DFT results

At the PET-MAD-S 1.6 (machine-learned potential) level, tetragonal YPdBC [P4/nmm] shows a volume of 13.6 Å³/atom.